DFT results

Task: estimate the r2SCAN result for a lithium-for-zinc substitution complexed with the oxygen vacancy in IGZO (InGaZnO4) (P2/m, no. 10) (Ga/Zn row ordering, q = +1, O site with bond lengths Zn–O 1.98 Å (×1) and In–O 2.15–2.17 Å (×3)).
Answer: Bader charge of Zn (one atom 3.9 Å from the defect's centre) 1.33 e, Bader charge of Ga (one atom 4.1 Å from the defect's centre) 1.89 e, Bader charge of O (one atom 4.3 Å from the defect's centre) -1.30 e and Bader charge of O (one atom 4.5 Å from the defect's centre) -1.30 e

Task: estimate the HSE06 result for wurtzite GaN doped with 41.7% Er on the cation sites (0 GPa, Ga28Er20N48 quasirandom supercell, single configuration) (remark: not checked against measurements).
Answer: static permittivity perpendicular to c (at fixed strain) 11.03 and static permittivity along c (at fixed strain) 13.69

Q: What does RPBE give for a single Mo adatom on Ru(0001) with Co in a quarter of its top layer (remark: not checked against measurements; the added element's arrangement is assumed)?
A: The hopping diffusion barrier in the easiest direction is 0.626 eV.

Task: estimate the RPBE//rev-vdW-DF2 result for the reaction 3 AlH3(N(CH3)3)(g) + 2 MoOF4(g) → Mo(s) + MoO2F2(g) + 3 AlHF2(g) + 3 N(CH3)3(g) + 3 H2(g) (remark: this method missed its lab check, putting depositions too far uphill).
Answer: electronic reaction energy -5.06 eV, reaction free energy with each gas at 1 bar (200 °C) -8.69 eV, reaction free energy with each gas at 1 bar (300 °C) -9.38 eV and reaction free energy with each gas at 1 bar (400 °C) -10.08 eV

Task: estimate the r2SCAN-D4//ωB97X-D3(BJ) result for the gas-phase ion-pair formation e⁻ + In(C5Me5) → In⁺ + C5Me5⁻ + e⁻ (remark: not checked against measurements).
Answer: thermochemical threshold energy at 0 K 7.48 eV

Q: What does r2SCAN+rVV10 give for the etch step (*O)SiF3 + H2O(g) → *OH + SiF3(OH)(g) (H2O breaking the last Si-O back bond; once the site has reacted with 2 HF) on (101) surface of α-cristobalite SiO2 with 4.9 fluorine atoms per square nanometer (1.63 nm² supercell)?
A: The length of the new O-H bond in the product is 0.96 Å.

Task: estimate the r2SCAN result for Si substituting for Ti at the metastable form of the coincidence interface of C54 TiSi2(001) with N-terminated wurtzite AlN(000-1) (1 antisite/0.79 nm², supercell matching 4:9 surface cells, rotation θ = 0.1°, ε(AlN) = 2.5%, 1.9%, with a < b < c) (remark: this method missed its lab check; an idealized interface, with no sites tried inside the AlN; the clean interface may be only metastable; the conductor would break within itself first).
Answer: Rice-Wang change in the work of separation per antisite atom (negative if embrittling) (antisite atom on the TiSi2 fracture surface) -0.41 eV and change in the work of separation per area (antisite atom on the TiSi2 fracture surface) -0.08 J/m²

Q: What does rev-vdW-DF2 give for SiCl3CH3 adsorbed on Ir(111) (remark: this method missed its lab check on binding energies)?
A: The harmonic free energy of adsorption at 10 Pa (200 °C) is 0.68 eV, the harmonic free energy of adsorption at 10 Pa (300 °C) is 0.92 eV and the harmonic free energy of adsorption at 10 Pa (400 °C) is 1.15 eV.

Task: estimate the r2SCAN result for B on Si's site in Si2N2O (Cmc21) (in its lowest form at each charge) (remark: not checked against measurements).
Answer: transition level above valence band (0/-1) 0.60 eV, pressure coefficient of the transition level's height above the valence band (0/-1) 19 meV/GPa and pressure coefficient of the transition level's depth below the conduction band (0/-1) 47 meV/GPa

Q: What does HSE06 on r2SCAN geometries give for amorphous Si4O5N2 with one added Al atom (charge state +2, EF at midgap, averaged over the lowest-energy site of each cell) (remark: not checked against measurements; a learned potential made the glass; charge or spin leaves the guest in some cells)?
A: The solution energy (against a free Al atom) is -1.26 eV.

Q: What does r2SCAN+rVV10 give for WCl5/Cu(111), clean surface (molecularly adsorbed at 1.14 per nm²)?
A: The net Bader charge on the adsorbate is -1.04 e, the work function change on adsorption is 0.76 eV and the magnitude of the adsorbate's Hirshfeld spin moment is 2.27 μB.

Task: estimate the r2SCAN result for an O atom (bonded to 2 In and 1 Ga; to 3 In and 1 Ga without the defect; 1.81 Å from the defect) at interstitial H (charge +1; as a hydroxyl; nearest metals Ga at 2.4 Å, In at 2.4 Å, Ga at 2.6 Å, Ga at 2.6 Å and In at 2.8 Å) in indium gallium oxide (amorphous, 2 In per 1 Ga) (remark: not checked against measurements; a learned potential made the glass; includes a lasting rearrangement of the glass; without the cell's charged background, about 0.2 eV higher per unit of positive charge; with the core hole its sign may differ).
Answer: initial-state O 1s binding-energy shift (relative to its element's mean in the defect-free film) 0.02 eV and initial-state O 1s binding-energy shift (relative to the same atom without the defect) 0.15 eV

Task: estimate the optB86b-vdW result for a bilayer of α-In2Se3 (fourfold side down) on α-In2Se3 (fourfold side up) sliding from AcBbA BcCaB to AcBbA CaAbC stacking (at +2% biaxial strain, sites lettered from the bottom, anions in capitals) (remark: the same calculation in r2SCAN+rVV10 missed its lab check; a layer's own planes slip at some shifts, so it may keep its form only by symmetry; sensitive to the choice of valence shells).
Answer: width of a shear domain wall (Frenkel-Kontorova model) 3.14 nm

Task: estimate the PBEsol result for orthorhombic Pca2_1 ZrO2 with La and Si on 6.25% and 3.12% of the cation sites and compensating V_O on 1.56% of the O sites (σ = 0, Zr29La2SiO63 SQS (one configuration), homogeneous P reversal through Pbcm, O anions traversing the metal planes) (remark: not checked against measurements).
Answer: switching barrier 120.4 meV per formula unit, energy of the reversed state relative to the start, with the dopants left in place 23.4 meV per formula unit and spontaneous polarization (half the charge switched along c) 73.6 μC/cm²

Task: estimate the DD-RSH-CAM result for Cl on Se's site in 2H-MoSe2 (P63/mmc) (remark: a charge may not be stable; this method missed its lab check).
Answer: lowest stable charge -1 e

Q: What does RPBE on rescaled r2SCAN geometries give for a free-standing 1.13 nm thick (110) film of Al (Fm-3m) (8 atomic layers) (remark: this method missed its lab check on elements' work functions)?
A: The work function is 4.08 eV.

Task: estimate the DD-PBE0 on HSE06 geometries result for La on Hf's site in monoclinic HfO2 (P21/c) (charge 0, spin 1/2, about C1 symmetry, nucleus: O with 1 O at 2.10 Å and 4 Hf at 2.19 to 2.46 Å, 2.1 Å from the atom with the most spin).
Answer: isotropic ¹⁷O hyperfine coupling a -72.0 MHz, axial ¹⁷O hyperfine coupling b (A∥ = a + 2b) -73.0 MHz, quadrupole coupling eQVzz/h of ¹⁷O -7.06 MHz and net spin on the atom (in its Voronoi cell) 0.448 electrons

Q: What does r2SCAN give for vacancy-assisted silicon migration in Ti2CN (I41/amd, no. 141) (ordered-alloy cell, substitutional defect at Ti as a complex with a Ti monovacancy) (remark: this method missed its lab check)?
A: The activation energy of diffusion at a fixed vacancy concentration is 3.64 eV.

Q: What does RPBE//r2SCAN+rVV10 give for the reaction H(surface) + 1/2 F2(g) → F(surface) + 1/2 H2(g) on H-capped Si(100)-(2×1) dimer surface, one H per dimer atom, after F substitution of 0.8 H per square nanometre (surface unit cell of 1.18 nm²) (remark: r2SCAN+rVV10 missed its lab check on metals)?
A: The mean reaction energy (from zero up to this coverage) is -3.55 eV.

Q: What does rev-vdW-DF2 give for interstitial vanadium inside the layer in free-standing monolayer 2H-WSe2 (remark: the same atoms are lower as another defect; not checked against measurements)?
A: The binding energy of the free neutral atom to the sheet (positive if bound) is 2.16 eV.

Q: What does PBE0-D3(BJ) on r2SCAN+rVV10 geometries give for the reaction Zn-O + H2O → Zn-OH + H-O of one molecule with one Zn-O bond in a-Zn2SiO4 (minimum over the sampled bonds of this type) (remark: barely checked against measurements; a learned potential made the glass; probably about 0.2 eV too low, to judge by coupled cluster on molecules; the search is unsure in glasses with a metal; the molecule may have easier ways to react; the attacked bond doesn't fully break)?
A: The transition-state energy (relative to the free gas and the empty glass) is -0.74 eV.

Q: What does transition-state theory on rev-vdW-DF2//r2SCAN+rVV10 give for HfCl4 adsorbed on a full inhibitor layer of ethanethiol (bound by EtSH → C2H5S* + ½ H2; 6.1 per nm²) on bare W(110) surface (10 Pa gas pressure, 1.48 nm² cell) (remark: not checked against measurements; with estimated vibrations)?
A: The log10 of the equilibrium fractional coverage by the intact molecule, ignoring reactions (250 °C) is -11.0.

Q: What does r2SCAN+rVV10 give for monoclinic (P21/c) ZrO2 with Ga on 12.5% of cation sites and F on 6.25% of anion sites (0 GPa, Zr28Ga4O60F4 quasirandom supercell, single configuration)?
A: The monoclinic angle is 98.8 degrees and the volume per cation site is 34.80 Å³.

Task: estimate the r2SCAN result for C_N at the (10-10) IDB* inversion domain boundary in indium nitride (InN) (P63mc, no. 186) (charge state -1).
Answer: Bader charge of C (on the site nearest the fault plane) -1.53 e, distance from C to its nearest atom (on the site nearest the fault plane) 2.13 Å, Bader charge of C (far from the fault) -1.51 e and distance from C to its nearest atom (far from the fault) 2.147 Å